Calculated properties

## OH-terminated m-HfO2(-111) (terminal OH: 2.3 nm⁻², bridging OH: 2.3 nm⁻²), N atom (in C12H30N4W; bonded to 2 C and W, and to Hf of the surface; N-C 1.47 Å, N-W 2.14 Å, N-surface Hf 2.43 Å) of reacted W(NtBu)2(NMe2)2 (turned into C12H31N4OW (with OH from the slab, on Hf and O)), adsorbed at an areal density of 0.57/nm²
r2SCAN ΔSCF on r2SCAN+rVV10 geometries results
remark: not checked against measurements; other products may be lower
core-level N 1s binding-energy shift (relative to N bonded to 2 C and W in gaseous W(NtBu)2(NMe2)2): 0.04 eV
initial-state part of the N 1s shift (relative to N bonded to 2 C and W in gaseous W(NtBu)2(NMe2)2): 1.10 eV
final-state (screening) part of the N 1s shift (relative to N bonded to 2 C and W in gaseous W(NtBu)2(NMe2)2): -1.06 eV